First-principles data

compound, symmetry, case, method, calculated smallest direct gap [eV]
Au2InAlSSe3, P1, -, WC, 1.732
Ba2CaS3, P-3m1, on the lattice of Ba2SrS3, r2SCAN+D3(BJ), 2.888